Zr₂AlN₃(001) in I4/mmm, No. 139, film 6.7 angstroms in thickness by r2SCAN meta-GGA (remark: doubtful: it includes the strain energy of another functional's geometry) -> surface energy per unit area 1.81 J m⁻²
BeCo(110) in Pm3̄m, No. 221, film 14.5 angstroms in thickness by LDA (VWN) (remark: doubtful: it includes the strain energy of another functional's geometry) -> surface energy per unit area 3.28 J m⁻²
GdEuO2 in R3m, (11-20) surface, 3.8 Å film by MACE-MPA-0 (machine-learned potential) -> surface energy per unit area 0.52 J m⁻²
AgBiAsI in R3m, (11-20) surface, 12.5 Å film by r2SCAN meta-GGA (remark: doubtful: the cells may differ in a second way, such as a distortion that only some of them made, so their differences needn't come from the stated change) -> surface energy per unit area 0.15 J m⁻²
NaScZn₄N₄(100) in P2/m, No. 10, film 11.5 angstroms in thickness by DFT (PBEsol) -> surface energy per unit area 0.77 J m⁻²
thortveitite-type Mg2As2O7 in C2/m, (110) surface, 5.2 Å film by PBE+D3(BJ) (remark: doubtful: it includes the strain energy of another functional's geometry) -> surface energy per unit area 0.88 J m⁻²
FeCoNi(112̄0) in P3m1, No. 156, film 10.0 angstroms in thickness by DFT (PBE) -> surface energy per unit area 2.12 J m⁻²
InAl₃N₄(112̄0) in P3m1, No. 156, film 4.8 angstroms in thickness by DFT (PBE) (remark: doubtful: it includes the strain energy of another functional's geometry) -> surface energy per unit area 1.78 J m⁻²
layered hexagonal AlN(101̄0), film 11.5 angstroms in thickness by PBE+D3 (remark: doubtful: it includes the strain energy of another functional's geometry) -> surface energy per unit area 2.20 J m⁻²
Ag(111), film 12.0 angstroms in thickness by SCC-DFTB (tight binding) -> surface energy per unit area 1.07 J m⁻² [measured: Ag (Fm-3m): mean surface energy 1.14 J/m²]
NbMo₂(100) in Fmmm, No. 69, film 4.8 angstroms in thickness by RPBE (remark: doubtful: it includes the strain energy of another functional's geometry) -> surface energy per unit area 3.06 J m⁻²
Cu₂As(100) in P4/nmm, No. 129, film 5.6 angstroms in thickness by DFT (PBEsol) -> surface energy per unit area 1.05 J m⁻²